Calculated properties

Task: estimate the r2SCAN with HSE06 band edges result for Ta in an interstitial position in InAl7N8 (#8) (ordered alloy) (remark: a lower state may be missing; an unsure finite-size correction; such peaks were too low in GaN).
Answer: emission maximum assuming radiative hole capture by a center of charge +2 2.01 eV

Q: What does r2SCAN with HSE06 band edges give for Ni at the Ti position in tetragonal perovskite barium titanate (remark: the perfect host is probably unstable at 0 K; such peaks were too low in GaN; this method missed its lab check on levels)?
A: The vertical emission energy for radiative electron capture by the 0 state is 1.11 eV.

Q: What does r2SCAN with HSE06 band edges give for Pd at the Si position in 3C-silicon carbide (remark: such peaks were too low in GaN)?
A: The emission maximum assuming radiative hole capture by a center of charge 0 is 0.99 eV.

Task: estimate the r2SCAN with HSE06 band edges result for C at the Hf position in HfZrO4 (HZO) (#4) (ordered alloy) (remark: a charge may not be stable; such peaks were too low in GaN).
Answer: emission maximum assuming radiative hole capture by a center of charge -3 3.41 eV

Q: What does r2SCAN with HSE06 band edges give for Al in an interstitial position in alpha-quartz germanium dioxide (#152) (remark: a lower state may be missing; such peaks were too low in GaN)?
A: The vertical emission energy for radiative electron capture by the +2 state is 1.73 eV.

Task: estimate the r2SCAN with HSE06 band edges result for Co in an interstitial position in cubic diamond (carbon) (remark: a lower state may be missing; such peaks were too low in GaN).
Answer: emission maximum assuming radiative hole capture by a center of charge -1 2.76 eV

Task: estimate the r2SCAN with HSE06 band edges result for Re on Si's site in β-Si3N4 (P63/m) (remark: such peaks were too low in GaN).
Answer: vertical emission energy for radiative electron capture by the +1 state 2.86 eV

Q: What does r2SCAN with HSE06 band edges give for Fe at the Si position in sinoite (disilicon dinitride oxide) (remark: such peaks were too low in GaN; this method missed its lab check on levels)?
A: The vertical emission energy for radiative electron capture by the 0 state is 4.08 eV.